At the PBE+D3(BJ) level, a sheet of NbWS2Se2 (Cm) (4 layers) (remark: doubtful) shows a WF of 5.38 eV.
At the WC level, YSi₂ (112̄0) (P6/mmm) (film thickness 10.2 Å) shows a WF of 3.67 eV. Experimentally, YSi2 (phase not stated) has a work function of 3.2 eV (thermionic emission).
According to PBE+D3, KCu₃S₂ (100) (C2/m) (film thickness 6.6 Å) has a WF of 3.29 eV.
At the revPBE level, the (100) surface of C54 TiGe2 (Fddd) (3.7 Å film) shows a WF of 3.87 eV.
According to r2SCAN, ordered TiSe₀.₅S₀.₅ (112̄0) (P6̄m2) (film thickness 8.2 Å) has a WF of 3.80 eV.
According to PBEsol, rock-salt ZrN (110) (Fm3̄m) (film thickness 19.3 Å) has a WF of 2.86 eV. As measured, ZrN (Fm-3m) has a work function of 3.9 eV.
At the PBEsol level, a slab cut parallel to the (110) plane of AlP (thickness ≈ 10 Å, Sb substituted for the outermost P) shows a WF of 4.36 eV.
According to RPBE, the (010) surface of BaCuF4 (Cmc21) (7.1 Å film) (remark: doubtful) has a WF of 5.88 eV.
At the WC level, a slab cut parallel to the (100) plane of AgCuIn₄ (thickness ≈ 10 Å, Al substituted for the outermost In) shows a WF of 4.19 eV.
At the r2SCAN level, the (100) surface of ZrGa3 (I4/mmm) (7.8 Å film) shows a WF of 4.29 eV.
At the PBEsol level, the (100) surface of PdF4 (I41md) (9.9 Å film) shows a WF of 8.67 eV.
According to LDA, the (010) surface of ZrTi5N6 (C2/m) (4.6 Å film) has a WF of 3.79 eV.